DFT results

Crystal  Space group  Method  Result
intermetallic Ca<sub>2</sub>MnPt<sub>2</sub>  Immm  r2SCAN  stabilisation energy of non-collinear magnetic order with respect to the lowest-energy collinear order 0.0 meV per magnetic atom; frozen-geometry noncollinear (NCL) energy gain 0.0 meV per magnetic atom; energy gain of noncoplanar order over the lowest coplanar or collinear state 0.0 meV per magnetic atom; stabilization energy of the most stable spin configuration found, collinear or not, relative to the trial's own configuration 0.0 meV per magnetic atom; resultant moment per magnetic site with spin orientations relaxed 0.00 Bohr magnetons; net magnetization μ₀M with unconstrained spin directions 0.00 T
yttrium nickel oxide YNiO<sub>3</sub>  Pnma  r2SCAN  stabilisation energy of non-collinear magnetic order with respect to the lowest-energy collinear order 0.0 meV per magnetic atom; frozen-geometry noncollinear (NCL) energy gain 0.0 meV per magnetic atom; energy gain of noncoplanar order over the lowest coplanar or collinear state 0.0 meV per magnetic atom; stabilization energy of the most stable spin configuration found, collinear or not, relative to the trial's own configuration 0.0 meV per magnetic atom; resultant moment per magnetic site with spin orientations relaxed 1.00 Bohr magnetons; net magnetization μ₀M with unconstrained spin directions 0.22 T
3R-AgFeO<sub>2</sub>  -  r2SCAN+U  stabilisation energy of non-collinear magnetic order with respect to the lowest-energy collinear order 0.0 meV per magnetic atom; frozen-geometry noncollinear (NCL) energy gain 0.0 meV per magnetic atom; energy gain of noncoplanar order over the lowest coplanar or collinear state 0.0 meV per magnetic atom; stabilization energy of the most stable spin configuration found, collinear or not, relative to the trial's own configuration 0.0 meV per magnetic atom; resultant moment per magnetic site with spin orientations relaxed 0.00 Bohr magnetons; net magnetization μ₀M with unconstrained spin directions 0.00 T
Fe<sub>2</sub>GeO<sub>5</sub>  P-1  r2SCAN+U  stabilisation energy of non-collinear magnetic order with respect to the lowest-energy collinear order 0.0 meV per magnetic atom; frozen-geometry noncollinear (NCL) energy gain 0.0 meV per magnetic atom; energy gain of noncoplanar order over the lowest coplanar or collinear state 0.0 meV per magnetic atom; stabilization energy of the most stable spin configuration found, collinear or not, relative to the trial's own configuration 0.0 meV per magnetic atom; resultant moment per magnetic site with spin orientations relaxed 0.00 Bohr magnetons; net magnetization μ₀M with unconstrained spin directions 0.00 T
manganese nickel silicide MnNiSi<sub>2</sub>  P2<sub>1</sub>  r2SCAN  stabilisation energy of non-collinear magnetic order with respect to the lowest-energy collinear order 0.0 meV per magnetic atom; frozen-geometry noncollinear (NCL) energy gain 0.0 meV per magnetic atom; energy gain of noncoplanar order over the lowest coplanar or collinear state 0.0 meV per magnetic atom; stabilization energy of the most stable spin configuration found, collinear or not, relative to the trial's own configuration 0.0 meV per magnetic atom; resultant moment per magnetic site with spin orientations relaxed 0.00 Bohr magnetons; net magnetization μ₀M with unconstrained spin directions 0.00 T
intermetallic MnNi<sub>2</sub>  I4<sub>1</sub>/amd  r2SCAN  stabilisation energy of non-collinear magnetic order with respect to the lowest-energy collinear order 4.8 meV per magnetic atom; frozen-geometry noncollinear (NCL) energy gain 3.3 meV per magnetic atom; energy gain of noncoplanar order over the lowest coplanar or collinear state 0.0 meV per magnetic atom; stabilization energy of the most stable spin configuration found, collinear or not, relative to the trial's own configuration 4.8 meV per magnetic atom; spin-spin angle θ<sub>ij</sub> of the nearest noncollinear pair 119 degrees; resultant moment per magnetic site with spin orientations relaxed 0.88 Bohr magnetons
CsCl-type MnZn  -  r2SCAN  stabilisation energy of non-collinear magnetic order with respect to the lowest-energy collinear order 65.6 meV per magnetic atom; frozen-geometry noncollinear (NCL) energy gain 58.6 meV per magnetic atom; energy gain of noncoplanar order over the lowest coplanar or collinear state 0.0 meV per magnetic atom; stabilization energy of the most stable spin configuration found, collinear or not, relative to the trial's own configuration 65.6 meV per magnetic atom; spin-spin angle θ<sub>ij</sub> of the nearest noncollinear pair 104 degrees; resultant moment per magnetic site with spin orientations relaxed 2.29 Bohr magnetons